Computed values

rev-vdW-DF2 run on tetragonal Tl5Te3 (space group I4/mcm, No. 140), -1% biaxial strain in the (100) plane finished: N(E) within ~0.4 eV of E_F = 0.306 states/eV per atom
DFT-PBEsol run on hexagonal Ta5Si3 (remark: doubtful: the average over energy may be far from the value at the Fermi level itself, and can even change the other way) finished: N(E) within ~0.4 eV of E_F = 0.620 states/eV per atom
DFT-PBE run on Be2NiMgAl2 (space group Pm), at 12 GPa finished: N(E) within ~0.4 eV of E_F = 0.333 states/eV per atom
DFT-PBEsol run on trigonal Ti2Te3 (space group P-31c, No. 163), +1.6% uniaxial strain along [0001] finished: N(E) within ~0.4 eV of E_F = 0.731 states/eV per atom, ΔE vs. the undeformed cell = 1.073 meV per atom, longitudinal stress in uniaxial tension (+) or compression (−) = 1.114 GPa